TiNbTc in P3m1, (11-20) surface | r²SCAN | workfunction 4.32 eV
Mn5Si3-type Zr₅Si₃ in P6₃/mcm, hexagonal | r²SCAN | mean E_vac for a set of vacancies 2.47 eV